Computed values

Calculations on Ta2Te2Se [C2/m] with r²SCAN+D3(BJ) yield an average spacing between neighboring layers of 6.956 Å.